Task: estimate the phonons alone in r2SCAN, at 300 K result for antiperovskite Sc3InN.
Answer: electron mean free path λ at 300 K (r2SCAN) 9.8 nm

Task: estimate the phonons alone in r2SCAN, at 300 K result for RhPt3Sb8 (space group P2/m).
Answer: electron mean free path λ at 300 K (r2SCAN) 19.2 nm

Task: estimate the phonons alone in r2SCAN, at 300 K result for Sc5O5N (space group C2/m).
Answer: electron mean free path λ at 300 K (r2SCAN) 8.6 nm

Task: estimate the phonons alone in r2SCAN, at 300 K result for Mg4AuHg (space group Pmc21, orthorhombic).
Answer: electron mean free path λ at 300 K (r2SCAN) 15.9 nm

Q: What does phonons alone in r2SCAN, at 300 K give for Zr3ZnO (space group Cmcm, orthorhombic)?
A: The electron mean free path λ at 300 K (r2SCAN) is 3.0 nm.

Task: estimate the phonons alone in r2SCAN, at 300 K result for C40 NbSi2 (space group P6222).
Answer: electron mean free path λ at 300 K (r2SCAN) 8.1 nm

Task: estimate the phonons alone in r2SCAN, at 300 K result for ε-Ag3Sn (space group Pmmn).
Answer: electron mean free path λ at 300 K (r2SCAN) 13.5 nm

Q: What does phonons alone in r2SCAN, at 300 K give for Ni3S2 (space group R32)?
A: The electron mean free path λ at 300 K (r2SCAN) is 10.8 nm.

Task: estimate the phonons alone in r2SCAN, at 300 K result for L21 ScCu2Ga.
Answer: electron mean free path λ at 300 K (r2SCAN) 8.1 nm

Q: What does phonons alone in r2SCAN, at 300 K give for CaAg10Zn2 (space group Fmmm)?
A: The electron mean free path λ at 300 K (r2SCAN) is 15.5 nm.

Task: estimate the phonons alone in r2SCAN, at 300 K result for Er3Tl4 (space group R-3, rhombohedral).
Answer: electron mean free path λ at 300 K (r2SCAN) 2.1 nm

Task: estimate the phonons alone in r2SCAN, at 300 K result for Heusler MgNi2Sb.
Answer: electron mean free path λ at 300 K (r2SCAN) 7.3 nm

Task: estimate the phonons alone in r2SCAN, at 300 K result for ZrNbC2 (space group R-3m, rhombohedral).
Answer: electron mean free path λ at 300 K (r2SCAN) 5.0 nm

Task: estimate the phonons alone in r2SCAN, at 300 K result for La2Rh3Ga5 (space group Ibam, orthorhombic).
Answer: electron mean free path λ at 300 K (r2SCAN) 4.0 nm

Q: What does phonons alone in r2SCAN, at 300 K give for HoPtSn (space group P-62m, hexagonal)?
A: The electron mean free path λ at 300 K (r2SCAN) is 11.3 nm.

Q: What does phonons alone in r2SCAN, at 300 K give for Nb3Ge2 (space group P4/mbm)?
A: The electron mean free path λ at 300 K (r2SCAN) is 2.7 nm.

Task: estimate the phonons alone in r2SCAN, at 300 K result for V2MoRu (space group Fm-3m, cubic).
Answer: electron mean free path λ at 300 K (r2SCAN) 14.4 nm

Task: estimate the phonons alone in r2SCAN, at 300 K result for Tb3Cu4Sn2Ge2 (space group Immm, orthorhombic).
Answer: electron mean free path λ at 300 K (r2SCAN) 16.6 nm

Q: What does phonons alone in r2SCAN, at 300 K give for ScMg2Ni (space group I4/mmm, tetragonal)?
A: The electron mean free path λ at 300 K (r2SCAN) is 6.6 nm.

Task: estimate the phonons alone in r2SCAN, at 300 K result for Hf3ZrN4 (space group Pm-3m).
Answer: electron mean free path λ at 300 K (r2SCAN) 4.5 nm

Task: estimate the phonons alone in r2SCAN, at 300 K result for CaAg2Al3 (space group P6/mmm, hexagonal).
Answer: electron mean free path λ at 300 K (r2SCAN) 16.1 nm

Q: What does phonons alone in r2SCAN, at 300 K give for Zr3TiN4 (space group R-3m)?
A: The electron mean free path λ at 300 K (r2SCAN) is 4.0 nm.

Q: What does phonons alone in r2SCAN, at 300 K give for Nb6AlC4 (space group Cmcm, orthorhombic)?
A: The electron mean free path λ at 300 K (r2SCAN) is 4.3 nm.

Q: What does phonons alone in r2SCAN, at 300 K give for CaPd5Ge (space group P4/mmm, tetragonal)?
A: The electron mean free path λ at 300 K (r2SCAN) is 25.5 nm.

Q: What does phonons alone in r2SCAN, at 300 K give for Tm3Ru (space group Pnma, orthorhombic)?
A: The electron mean free path λ at 300 K (r2SCAN) is 3.6 nm.

Task: estimate the phonons alone in r2SCAN, at 300 K result for Hf2TiC3 (space group P-3m1, trigonal).
Answer: electron mean free path λ at 300 K (r2SCAN) 20.8 nm

Q: What does phonons alone in r2SCAN, at 300 K give for HfZr3C4 (space group Pm-3m)?
A: The electron mean free path λ at 300 K (r2SCAN) is 23.0 nm.

Q: What does phonons alone in r2SCAN, at 300 K give for ThIr2Si2 (space group P4/nmm)?
A: The electron mean free path λ at 300 K (r2SCAN) is 3.6 nm.

Q: What does phonons alone in r2SCAN, at 300 K give for ErNi2Si2 (space group I4/mmm)?
A: The electron mean free path λ at 300 K (r2SCAN) is 6.9 nm.

Task: estimate the phonons alone in r2SCAN, at 300 K result for Y2IrZn (space group P21/m, monoclinic).
Answer: electron mean free path λ at 300 K (r2SCAN) 3.7 nm

Task: estimate the phonons alone in r2SCAN, at 300 K result for ScZnGe (space group P63/mmc, hexagonal).
Answer: electron mean free path λ at 300 K (r2SCAN) 13.2 nm

Task: estimate the phonons alone in r2SCAN, at 300 K result for LaIrCu (space group Imma, orthorhombic).
Answer: electron mean free path λ at 300 K (r2SCAN) 4.7 nm